Simulation summary

With r2SCAN+D3(BJ)-ATM+SOC, we obtain for Sr<sub>2</sub>TeH<sub>2</sub> (I4/mmm, tetragonal) (remark: doubtful) a CBM effective mass of 0.41 mₑ. With PBEsol, we obtain for Sr2BiI (R-3m) (remark: doubtful) a CBM effective mass of 0.35 mₑ. With r2SCAN, we obtain for CdZn3Se3Te (Imm2) a CBM effective mass of 0.11 mₑ. With HLE17, we obtain for PbGaF<sub>5</sub> (C2/c, monoclinic) a CBM effective mass of 0.65 mₑ. With PBEsol, we obtain for KClF<sub>6</sub> (R-3, rhombohedral) (remark: doubtful) a CBM effective mass of 2.99 mₑ. With r2SCAN+D4, we obtain for CaZnAsCl (R-3m, rhombohedral) a CBM effective mass of 0.16 mₑ. With rev-vdW-DF2, we obtain for InSnCrF<sub>6</sub> (P3, trigonal) a CBM effective mass of 1.25 mₑ. With LDA, we obtain for MgZnSi<sub>2</sub>Sb<sub>2</sub>As<sub>2</sub> (C2, monoclinic) a CBM effective mass of 0.07 mₑ. With HSE06, we obtain for AuCuF6 (P21/c) (remark: doubtful) a CBM effective mass of 0.58 mₑ. With r2SCAN+rVV10, we obtain for MoOCl<sub>4</sub> (I4, tetragonal) a CBM effective mass of 1.97 mₑ. With r2SCAN+D3(BJ), we obtain for In<sub>3</sub>GaTeSe<sub>2</sub>S (P2/m, monoclinic) a CBM effective mass of 0.15 mₑ. With r2SCAN, we obtain for Pb3SSeTe (C2/m, No. 12) (remark: doubtful) a CBM effective mass of 0.16 mₑ. Calculations on InGa4P5 (I-4m2) with OFR2 yield a CBM effective mass of 0.13 mₑ. With r2SCAN+D4, we obtain for CsRbLa2O4 (P-6m2) a CBM effective mass of 0.64 mₑ. With r2SCAN, we obtain for CaIn<sub>2</sub>O<sub>4</sub> (Cmcm, orthorhombic) a CBM effective mass of 0.26 mₑ. Calculations on Rb2SrSn2Se4 (C2/m) with rMS-RPBEl yield a CBM effective mass of 0.35 mₑ. With HSE06, we obtain for Mg<sub>2</sub>HgSe<sub>3</sub> (Cc, monoclinic) a CBM effective mass of 0.18 mₑ. Calculations on CaCdI<sub>4</sub> (C2/m, monoclinic) with rVV10 yield a CBM effective mass of 0.27 mₑ. With r2SCAN-L, we obtain for CsZnAgS<sub>2</sub> (Cmme, orthorhombic) a CBM effective mass of 0.39 mₑ. With r2SCAN, we obtain for NaCrSe<sub>2</sub> (R3m, rhombohedral) a CBM effective mass of 0.42 mₑ. With r2SCAN, we obtain for RbCrSe<sub>2</sub> (R-3m, rhombohedral) a CBM effective mass of 0.42 mₑ. With WC, we obtain for Cs<sub>3</sub>BiTe<sub>3</sub> (R3m, rhombohedral) a CBM effective mass of 0.48 mₑ. Calculations on Lu4SO7 (Cm) with PBEsol yield a CBM effective mass of 1.77 mₑ. Calculations on FrAgSnF<sub>6</sub> (P312, trigonal) with PBEsol yield a CBM effective mass of 0.61 mₑ.